According to SevenNet-l3i5 (machine-learned potential), SrAl2SnO6 (P4/mmm) (remark: without LO-TO splitting) has an ω_max(Γ) of 795 cm-1. According to HSEsol, cubic Ba₂SbTaO₆ (Fm3̄m, no. 225) (5 GPa) has a calculated min. direct gap of 2.372 eV.